DFT results

DFT (LDA) run on Pd5FeRu2 [I4/mmm] (remark: not the ground state) finished: net magnetic moment = 0.43 μB per atom
DFT-HSE06 run on SnRh2Cd [Fm-3m] finished: computed band gap = 0.00 eV